Computed values

We ran rev-vdW-DF2 on the reaction W(N(CH3)2)2* + H* → W(N(CH3)2)* + HN(CH3)2* on W(110) (remark: this method puts whole depositions too far uphill) and found that its reaction energy (each species adsorbed separately) is 1.60 eV.
We ran PBE0-D3(BJ)//ωB97X-D3(BJ) on the gas-phase dissociative electron attachment e⁻ + Ni(CO)(PF3) → Ni(CO) + PF3⁻ (remark: not checked against measurements) and found that its thermochemical threshold energy at 0 K is 1.86 eV.
When MeSH adsorbed on bare Si(100), with buckled dimers (p(2×2)) (coverage 0.85 per nm², intact) is calculated with RPBE-D3//r2SCAN+rVV10 (remark: the same calculation in r2SCAN+rVV10 missed its lab check; at best metastable, as a reacted form is lower in r2SCAN+rVV10), the adsorption energy (negative if bound) is -1.12 eV.
We ran harmonic transition-state theory on RPBE//rev-vdW-DF2 on loss of one H atom from adsorbed CH2CHCH to the surface, forming CHCHCH* and H*, on Al-terminated RuAl(100) and found that its log10 of the forward rate constant in s⁻¹ (200 °C) is -0.8, its log10 of the forward rate constant in s⁻¹ (300 °C) is 1.7, its log10 of the forward rate constant in s⁻¹ (400 °C) is 3.4 and its log10 of the backward rate constant in s⁻¹ (300 °C, per site at unit coverages) is 2.1.
We ran transition-state theory on r2SCAN+rVV10 on the reaction CF3C2H4SH → C3H4F3S* + H* (by S-H scission, opening one of the surface's Si-O bonds) on methylated a-SiO2 (SiOCH model) with 2.8 Si-CH3 and 1.4 OH per nm² (in-plane cell area 1.45 nm², pressure of the gas 10 Pa) (remark: this method missed its lab check on sticking probabilities; one patch of a glass that a learned potential made; the slab may have a lower form; with estimated vibrations) and found that its log10 of the prefactor of the reaction from the adsorbed state in s⁻¹ (250 °C) is 11.7 and its log10 of the rate constant of the reaction from the adsorbed state in s⁻¹ (250 °C) is -1.6.
When a Zn atom (bonded to 4 O; 3.87 Å from the defect) (the lower in coupling of 2 such) at an O vacancy holding two H (charge 0; as two H on metals; the missing O was bonded to 1 Ga and 2 Zn; nearest metals Zn at 1.8 Å, Zn at 1.9 Å, Ga at 2.4 Å, Zn at 3.3 Å and Ga at 3.3 Å) in amorphous oxide with a metal composition of In:Ga:Zn = 1:1:4 is calculated with LAK on r2SCAN geometries (remark: such values missed their lab check; a learned potential made the glass; the sign means little, as η is near 1), the quadrupole coupling C_Q of ⁶⁷Zn is -21.9 MHz.
We ran LAK on r2SCAN geometries on an O atom (bonded to 2 In and 2 Ga at 1.87 to 2.62 Å) in amorphous In-Ga-O with In:Ga = 2:1 (sample 2, generated by quenching, no defect introduced) (remark: such values missed their lab check; a learned potential made the glass) and found that its quadrupole coupling C_Q of ¹⁷O is -3.10 MHz.
We ran HSE on substitutional F at the O site in amorphous InGaZnO4 (O site, pre-defect bonds 1.83/1.85 Å to Ga and 1.96 Å to Zn, E_F = E_C, vs. ½F2 and ½O2) (remark: a learned potential made the glass; not checked against measurements; one site in one model) and found that its formation energy (charge +1) is -0.21 eV.
We ran LAK on r2SCAN geometries on an In atom (neighbours O at 2.13, 2.14, 2.16 and 2.17 Å; H at 1.84 Å; nearest metal In at 3.17 Å; 1.84 Å from the defect) at an O vacancy holding two H (charge 0; as two H on metals; the missing O was bonded to 4 In; nearest metals In at 2.2 Å, In at 2.2 Å, In at 2.2 Å, In at 2.3 Å and In at 3.7 Å) in amorphous oxide with a metal composition of In:Ga:Zn = 4:1:1 (remark: such values missed their lab check, which had only other elements; a learned potential made the glass; includes a lasting rearrangement of the glass) and found that its quadrupole coupling C_Q of ¹¹⁵In is 256 MHz and its field-gradient asymmetry η is 0.56.
When F atom loss from gaseous TaF5(thf) upon electron attachment to leave TaF4(thf)⁻ as weakly associated fragments (thf: tetrahydrofuran) is calculated with PBE0-D3(BJ)//ωB97X-D3(BJ) (remark: not checked against measurements), the thermochemical threshold energy at 0 K is 5.05 eV.
When the transition state in the aqueous cleavage of the Sc-O bond of ScF2(H2O)-OSc(OH)2(H2O) (a cluster model of Sc2O3) by acid hydrolysis with H3O⁺ (3 further explicit waters, etchant at 1 mol/L, hydrolysis; at this point: Sc-O breaks) is calculated with ωB97M-V/SMD//B3LYP-D4, the Sc-O Wiberg bond order (bond to the leaving group) is 0.07, the intrinsic atomic orbital charge on the central Sc is 1.50 e and the intrinsic atomic orbital charge on the leaving O is -0.86 e.
We ran LAK ΔSCF on r2SCAN geometries on an In atom (with a share of the trapped electrons; neighbours O at 2.07, 2.17, 2.26 and 2.37 Å; nearest metal Ga at 2.65 Å; 1.45 Å from the defect) at an O vacancy (charge 0; the missing O was bonded to 1 In and 3 Ga; nearest metals In at 1.5 Å, Ga at 1.6 Å, Ga at 2.7 Å, Ga at 2.7 Å and Ga at 3.1 Å) in amorphous In-Ga-O with In:Ga = 1:1 (remark: not checked against measurements; a learned potential made the glass; includes a lasting rearrangement of the glass) and found that its core-level In 3d binding-energy shift (relative to its element's mean in the defect-free film) is -0.43 eV.
When near-interface Si dangling bond (back bonds: 2 Si, 1 O) in SiO2 on Si(001) (1.2 Å into the Si from interface 1, total charge 0, reaction: Si-H + H2O → Si-OH + H2) is calculated with r²SCAN (remark: one path at one site in one model; the products have a lower arrangement; not checked against measurements), the energy of the final state relative to the neutral passivated site alone and H2O in the gas is -0.27 eV.
When loss of one H atom from adsorbed CH3C(CH2)NCHC to the surface, forming CH3C(CH)NCHC* and H*, on Si-terminated CoSi2(111) is calculated with rev-vdW-DF2 (remark: this method missed its lab check), the activation barrier from the adsorbed reactant is 0.23 eV.
When the reaction RuCpEt(CO)2 → C9H9O2Ru* + H* (by C-H scission; RuCpEt(CO)2 = dicarbonyl(cyclopentadienyl)(ethyl)ruthenium) on Cu2O(100) with 5.6 bridging OH per nm² (a model of copper's native oxide) (1.43 nm² cell) is calculated with r2SCAN+rVV10, the H-O distance at the transition state (a bond that the reaction forms) is 1.30 Å, the C-Cu distance at the transition state (a bond that the reaction forms) is 1.94 Å, the C-H distance at the transition state (a bond that the reaction breaks) is 1.34 Å and the lower bound on the transition state's imaginary frequency is 921 cm-1.
We ran optB88-vdW//rev-vdW-DF2 on SiH2Br2 adsorbed on Si-terminated C49-TiSi2(021) (axes a < c < b) (remark: the same calculation in rev-vdW-DF2 missed its lab check; some starts fell apart, so it may be short-lived) and found that its adsorption energy (negative if bound) is -0.48 eV and its formation energy (against HBr(g), SiH4(g) and H2(g)) is -2.05 eV.
When bis(ethylcyclopentadienyl)ruthenium adsorbed on a full inhibitor layer of HCOOH (bound by HCOOH + NH2* → CHO2* + NH3; 4.3 per nm²), less one molecule per cell, on amorphous Si3N4 surface with 4.3 NH2 nm⁻² and 4.3 NH nm⁻² (in-plane cell area 1.16 nm², pressure of the gas 10 Pa) is calculated with transition-state theory on optB88-vdW//r2SCAN+rVV10 (remark: not checked against measurements; crowded by its periodic images; one patch of a glass that a learned potential made; the slab has a lower form; with estimated vibrations), the log10 of the equilibrium fractional coverage by the intact molecule, ignoring reactions (250 °C) is -3.0.
We ran PBE0-D3(BJ)/SMD//B3LYP-D4 with no outer waters on the conversion of aqueous [Pt(H2O)4]²⁺ to [Pt(NO3)(H2O)3]⁺ by uptake of NO3⁻ and loss of H2O (ligand, in any protonation state: nitrate) (remark: the same calculation in ωB97M-V/SMD missed its lab check; the method's mean absolute error on like measurements is 8.8 log units) and found that its log10 of the binding constant at 25 °C is 5.2.
When *MoF2 → *MoF + *F on Mo(110) predosed with iodine to 6.2 atoms nm⁻² (surface cell area 1.12 nm²) is calculated with rev-vdW-DF2 (remark: the saddle has no imaginary mode on a rigid slab), the Mo-F distance in the transition state (breaking bond) is 2.93 Å, the net Bader charge on the adsorbate in the transition state is -0.64 e and the zero-point correction to the forward barrier is -0.02 eV.
When the reaction MoF5* + SiCl3* → MoF4* + SiCl3F* on the Si-terminated Mo3Si(110) surface is calculated with harmonic transition-state theory on optB88-vdW//rev-vdW-DF2 (remark: the same calculation in rev-vdW-DF2 missed its lab check on barriers; further bonds break past the saddle), the log10 of the forward rate constant in s⁻¹ (200 °C, per site at unit coverages) is 4.5, the log10 of the forward rate constant in s⁻¹ (300 °C, per site at unit coverages) is 6.0 and the log10 of the forward rate constant in s⁻¹ (400 °C, per site at unit coverages) is 7.1.
We ran RPBE + defect scattering theory on nitrogen displaced off-center from the silicon lattice site in TaSi2 (P6222) (remark: not checked against measurements) and found that its residual resistivity in the dilute limit (averaged over directions) is 67.0 μΩ cm per at.%.
When Ru(tmm)(CO)3 adsorbed on Ru(0001) precovered with 7.5 H per nm² (1.59 nm² cell, tmm: trimethylenemethane) is calculated with rev-vdW-DF2 (remark: an adsorbed state may be short-lived), the shortest bond from adsorbate Ru to surface Ru is 2.64 Å, the shortest bond from adsorbate C to surface Ru is 1.95 Å, the shortest bond from adsorbate H to surface Ru is 1.97 Å, the C-H bond length within the adsorbate is 1.15 Å, the longest Ru-C bond length within the adsorbate is 2.28 Å and the longest C-C bond length within the adsorbate is 1.49 Å.
We ran rev-vdW-DF2//r2SCAN+rVV10 on the reaction HfCl4 → HfCl4* (between the inhibitors) at a full inhibitor layer of acetylacetone (enol) (bound by Hacac → C5H7O2* + ½ H2; 3.4 per nm²), less one molecule per cell, on bare TiN(100) (1.78 nm² cell) (remark: not checked against measurements; the top may be a constrained point on the way into the layer) and found that its transition-state energy (relative to the separated reactants) is -0.64 eV.
When hydrolytic cleavage of the silicon–carbon bond in Si(CH2SiH3)2(OH)-CH2SiH3 (a molecular model for SiC or SiCO) by H3O⁺ in aqueous acid (3 additional explicit water molecules, 1 M etchant, dissociative pathway) is calculated with r2SCAN-D4/SMD//B3LYP-D4 (remark: this method missed its lab check; the change with temperature is unreliable; probably too high, as the hydronium must stay beside the bond), the log10 of the Eyring rate per bond in s⁻¹ (80 °C, 1 mol/L of etchant) is -9.9 and the log10 of the Eyring rate per bond in s⁻¹ (160 °C, 1 mol/L of etchant) is -7.5.